Relaxed structures from a DFT study of an ordered monolayer of the carboxylic acid C12H24O2 (R-COOH → RCOO* + H*, R = undecyl, H* on a surface anion) on bare monoclinic HfO2(001)

They can include metastable forms, forms that only their symmetry keeps from distorting, and reference structures, such as a clean host or a free molecule. Many lattices were held, and may come from another functional. Learned potentials proposed many of the starting structures, and made any amorphous part.

A slab (24 C, 48 H, 24 Hf and 52 O atoms), relaxed in rev-vdW-DF2 with the first 18 atoms held:
148
Lattice="-10.179 5.1842 0 -5.0895 -5.1842 0 0 0 48" pbc="T T F"
O -11.226 -1.498 1
O -6.136 -1.498 1
O -11.226 3.686 1
O -13.978 1.035 1.263
O -8.889 1.035 1.263
O -3.799 1.035 1.263
Hf -12.462 -0.235 1.895
Hf -7.373 -0.235 1.895
Hf -2.283 -0.235 1.895
Hf -4.983 -2.785 2.099
Hf -10.072 2.399 2.099
Hf -4.983 2.399 2.099
O -8.629 -1.515 2.667
O -3.539 -1.515 2.667
O -8.629 3.67 2.667
O -6.546 -3.885 2.998
O -11.635 1.299 2.998
O -6.546 1.299 2.998
O -11.338 -1.211 3.588
O -6.247 -1.215 3.566
O -11.325 3.957 3.571
O -4.206 -3.598 3.992
O -9.316 1.603 4.009
O -4.231 1.617 3.996
Hf -7.712 -2.366 4.45
Hf -2.598 -2.389 4.46
Hf -7.697 2.799 4.478
Hf -5.408 -4.979 4.822
Hf -10.515 0.217 4.85
Hf -5.448 0.238 4.818
O -3.832 -0.981 5.223
O -8.931 -0.992 5.282
O -8.934 4.148 5.318
O -6.995 -3.895 5.721
O -12.093 1.285 5.777
O -7.013 1.295 5.755
O -6.583 -1.349 6.131
O -11.652 -1.359 6.186
O -1.48 -1.371 6.159
O -4.641 -4.212 6.659
O -9.731 0.983 6.725
O -4.66 0.969 6.669
Hf -3.032 -0.228 7.027
Hf -13.17 -0.224 7.109
Hf -8.098 -0.243 7.128
Hf -5.915 -2.827 7.406
Hf -10.952 2.362 7.539
Hf -5.858 2.363 7.555
O -4.278 -1.642 7.789
O -9.292 -1.648 7.933
O -9.424 3.704 8.026
O -7.415 -3.925 8.333
O -7.331 1.175 8.436
O -12.475 1.243 8.452
O -12.081 -1.305 8.791
O -6.914 -1.333 8.802
O -1.972 -1.276 8.76
O -5.023 -3.65 9.286
O -10.106 1.641 9.4
O -4.979 1.563 9.385
Hf -3.568 -2.338 9.592
Hf -8.462 -2.455 9.834
Hf -8.69 3.05 9.873
Hf -1.229 0.217 9.966
Hf -11.196 0.089 10.132
Hf -6.205 0.161 10.1
O -4.574 -0.977 10.5
O -9.789 -1.123 10.551
O -10.125 4.131 10.805
O -7.565 -3.909 10.992
O -7.569 1.621 10.958
O -12.561 2.028 11.143
O -12.713 -0.804 11.271
O -7.341 -1.266 11.354
H -13.417 -0.366 11.784
H -7.378 1.816 11.897
O -10.815 1.154 12.144
C -11.733 2.011 12.16
C -6.991 -0.841 12.535
O -6.17 0.119 12.567
H -9.56 -1.386 12.793
H -3.927 -2.138 12.916
H -1.574 -1.209 12.917
C -11.976 2.959 13.292
H -7.426 -2.595 13.577
C -7.602 -1.514 13.72
C -3.252 -2.301 13.776
C -9.126 -1.293 13.802
H -6.646 2.941 13.811
H -5.643 -3.752 13.864
H -13.477 0.698 13.869
H -9.34 -0.262 14.133
H -11.26 2.731 14.098
H -4.457 1.855 14.363
C -3.591 -3.612 14.488
H -3.44 -1.46 14.462
H -7.092 -1.188 14.64
C -9.78 -2.311 14.732
C -5.08 -3.679 14.814
C -6.209 3.016 14.827
H -8.808 1.909 14.877
H -2.482 0.419 15.059
H -11.563 -1.159 15.196
H -5.379 -2.715 15.268
H -10.354 4.581 15.304
H -6.535 0.954 15.35
H -13.171 1.494 15.415
C -5.522 -4.805 15.745
H -9.342 -2.241 15.748
C -6.82 1.951 15.736
C -8.339 2.026 15.876
C -1.935 0.455 16.022
H -10.898 0.92 16.035
H -4.511 -0.45 16.237
H -8.63 3.032 16.235
H -7.259 -3.737 16.454
H -2.275 -1.629 16.511
H -8.616 -0.038 16.465
H -4.967 -4.742 16.7
H -6.361 2.029 16.742
C -8.892 0.969 16.832
C -2.476 -0.632 16.948
C -10.405 1.04 17.02
H -12.911 -0.141 17.114
C -3.976 -0.48 17.207
H -6.58 -1.458 17.283
H -10.683 2.048 17.383
H -4.359 -2.57 17.617
H -10.629 -1.019 17.65
H -4.166 0.503 17.681
H -8.397 1.076 17.816
H -1.929 -0.609 17.911
C -10.947 -0.013 17.988
C -4.575 -1.586 18.076
C -12.47 0.016 18.116
C -6.085 -1.444 18.273
H -12.79 1.025 18.436
H -6.304 -0.449 18.703
H -6.48 -3.536 18.751
H -7.618 3.139 18.788
H -10.488 0.134 18.984
H -4.073 -1.593 19.063
C -13.022 -1.03 19.083
H -9.034 4.167 19.111
C -6.681 -2.533 19.163
H -7.774 -2.425 19.262
H -12.659 -0.854 20.109
H -6.246 -2.5 20.175
